Simulation summary

We ran PET-OMat-S (machine-learned potential) on CaCoS6Sr2 (No. 14) and found that its VRH shear modulus G is 21.79 GPa, its Young's modulus (Voigt–Reuss–Hill average) is 57.35 GPa, its Poisson's ratio (Voigt–Reuss–Hill average) is 0.316, its polycrystalline longitudinal sound velocity is 4.819 km s⁻¹, its S-wave velocity of the polycrystalline material is 2.499 km s⁻¹ and its θD^el is 296.2 K.

When GeInSb (No. 8) (lattice fixed to that of InSnSb) is calculated with r2SCAN meta-GGA, the electronic DOS in a window of about ±0.4 eV centered on the Fermi energy is 0.449 states/eV per atom.

We ran HSE12s+SOC on In4NiPd (No. 123) and found that its calculated band gap is 0.00 eV.

We ran rMS-RPBEl on CoIr2Ta (No. 40) and found that its calculated band gap is 0.00 eV.

When Ba3ZnO4 (Amm2) is calculated with evGW0@r²SCAN, the onset energy of strong light absorption (abs. coeff. 10/μm) is 4.240 eV, the reflectivity at 589 nm is 10.12 %, the n(589 nm) is 1.933, the k at 589 nm is 0.000, the n(193 nm) is 2.372 and the k at 193 nm is 0.805.

We ran PET-OMat-S (machine-learned potential) on Ga7P4Sb3 (No. 160) (remark: without LO-TO splitting) and found that its top zone-centre optical mode is 346 cm^-1.

In the lab, UAl2 (Fd-3m) shows a = 7.766 Å (MgCu2 type) and a density of 8.138 g/cm³ (face-centered cubic). When cubic Laves phase uranium dialuminide is calculated with GGA-PBEsol, the cell length a is 7.611 Å, the ρ is 8.799 g/cc, the average nearest-neighbor distance ⟨dNN⟩ is 2.846 Å, the shortest Al–X distance (X in the first shell) is 2.691 Å and the maximum first-shell Al–neighbour separation r_max is 2.691 Å.

When S8Sb3V (No. 166) is calculated with HSE06+D3(BJ), the largest on-site spin moment is 2.018 Bohr magnetons.